Simulation summary

According to r²SCAN, K2MnS2 in Ibam has a magnetic moment per atom of 0.00 Bohr magnetons per atom.

According to r2SCAN+U, RbV4O8 in C2/m has a V/N of 11.4 Å³ per atom.

According to r2SCAN+U, CdCrO(PO4) in C2/c has a volumetric mass density of 5.08 g/cc and a signed distance to the hull of all other phases (positive above) of 36 meV per atom.

According to r²SCAN, Ba4Mo3O10 in I4/mmm has a bulk modulus K of 151 GPa.